Computed values

rev-vdW-DF2 gives diffusion of the Si self-interstitial along the coincidence interface of Pnma NiSi(010) with two sheets of graphene (4 surface cells on 21 of graphene, rotated 12.6°, with graphene strained by 2.4% and 1%) (remark: the same calculation in r2SCAN missed its lab check; an idealized interface; the defect's lowest form includes an antisite, and might come apart) a defect segregation energy with respect to bulk NiSi (negative = bound) of -2.73 eV.
r²SCAN gives diffusion of the Ni vacancy along the (011) twin boundary in MnP-type NiSi (remark: not checked against measurements) a defect segregation energy with respect to bulk NiSi (negative = bound) of -0.24 eV.